Crystal	Symmetry	System	Theory	Density of states within about 0.2 eV of the Fermi energy [states/eV per atom]
Cu4SSeTe2	P3m1	+3% biaxial strain in the (10-10) plane, other dimensions held	SCAN+rVV10	0.771
Ta2WVC4	Amm2	-	HSE	0.474
Ta2V2WCr	P4mm	-	r²SCAN	1.115
Mn3Si4	I4/mmm	-	HSE	0.359